crystal  space group  functional  r2SCAN electron mean free path at 300 K [nm]
Pt4ZnAlSi  P4/mmm  phonons alone in r2SCAN, at 300 K  32.6
Li2PtIn  F-43m, no. 216  phonons alone in r2SCAN, at 300 K  11.3
Sc3PbN  Pm-3m, no. 221  phonons alone in r2SCAN, at 300 K  4.0
TiRe2  I4/mmm, no. 139  phonons alone in r2SCAN, at 300 K  11.0